First-principles data

Calculations on VCrGaC in P6₃mc with r²SCAN+rVV10 yield a volume per atom of 11 Å^3/atom.
With DFT (LDA), we obtain for HgZnTe2 in P63mc a volume per atom of 31 Å^3/atom.
Calculations on YGaB2O6 in R-3 with DFT-PBEsol yield a Debye temperature derived from elastic moduli of 624.1 K.
Calculations on Pt₄NiCu₅ in P4/mmm (+1% biaxial strain in the (001) plane) with LAK yield a net spin moment of 0.1 μB/atom.
Calculations on NiPtGe4 in P21212 with rMS-RPBEl yield a formation energy per atom of -0.3 eV per atom.
Calculations on TlRbLi₂TeSe in Pm (+3% biaxial strain in the (001) plane) with HSEsol yield a calculated minimum direct band gap of 2.142 eV.
Calculations on BeMg₃S₄ in P4̄3m with DFT (r2SCAN) (remark: doubtful) yield a m_h* (harmonic average over directions) of 0.753 mₑ.
With DFT-PBEsol, we obtain for rutile VO₂ in P4₂/mnm (-1.5% uniaxial strain along [110]) a DOS near E_F (about ±0.2 eV) of 0.496 states/eV per atom, a degree of spin polarisation around E_F of 87.02 %, a largest single-site spin moment (m_max) of 0.810 μ_B, a total energy per atom referenced to zero strain of 3.375 meV atom⁻¹ and a longitudinal stress in uniaxial tension (+) or compression (−) of -7.431 GPa.
With DFT (r2SCAN), we obtain for Cu₄AgSn in C2 a DOS near E_F (about ±0.2 eV) of 0.271 states/eV per atom.
Calculations on MnFe₈Pd₂Ni in Pmm2 (+1.2% uniaxial strain along [001]) with HISS yield a net spin moment of 2.5 μB/atom.
Calculations on Ta2Ti2BiSb in I4mm with hybrid DFT (HSE06) yield a calculated bandgap energy of 0.0 eV.
With PET-MAD-S 1.6 (machine-learned potential), we obtain for Sc4SiGeS2 in Cmmm a K_0 of 82 GPa.
With DFT (r2SCAN), we obtain for Zr₆SnPb in Pm3̄ a volume per atom of 23 Å^3/atom.
Experimentally, CdGeO3 (diopside type, C2/c) has a density of 5.7 g/cm³ (direct density measurement). Calculations on CdGeO3 in R-3c with DFT (r2SCAN) yield a density of 7.459 g/cm³, a mean nearest-neighbour distance of 1.972 Å, a lattice parameter a of 5.273 Å, a c of 12.93 Å and an average distance from the Cd site to its 3 nearest neighbors of 2.205 Å.
With PET-OMat-S (machine-learned potential), we obtain for MnPd₅As in P4/mmm (remark: not the ground state) a volume per atom of 16 Å^3/atom.
Calculations on CH₂N₄ in P1 with r²SCAN+D3(BJ) (remark: doubtful) yield a m_h* (harmonic average over directions) of 2.363 mₑ.